r2SCAN meta-GGA gives a (02-3)-oriented surface of triclinic La8Sc7GaO24 (P-1) a surface energy per unit area of 1.22 J/m2. r2SCAN meta-GGA gives a (110)-oriented surface of orthorhombic BaGaN (Cmcm) a surface energy per unit area of 0.58 J/m2. r²SCAN+rVV10 gives the (111) surface of In2SnS (I-42d) a surface energy per unit area of 0.59 J/m2. r2SCAN meta-GGA gives a (100)-oriented surface of orthorhombic Zn3Te2Se (Imm2) a surface energy per unit area of 0.33 J/m2.